clean W(110), (cyclopentadienyl)tris(dimethylamido)hafnium adsorbed on a full inhibitor layer of octylphosphonic acid (bound by OctPO3H2 → PC8H18O3* + ½ H2; 5.4 per nm²), 1.48 nm² cell; optB88-vdW//r2SCAN+rVV10 (remark: not checked against measurements); adsorption energy for molecular (undissociated) adsorption, negative if favorable: -0.82 eV
an isolated pair of neutral Mn and Ir atoms, lowest electronic state found, relative to the separate atoms; scalar-relativistic CCSD(T) (remark: not checked against measurements; lacks spin-orbit coupling, which matters here); interatomic potential at 1.6 Å: 5.418 eV; interatomic potential at 2 Å: -0.884 eV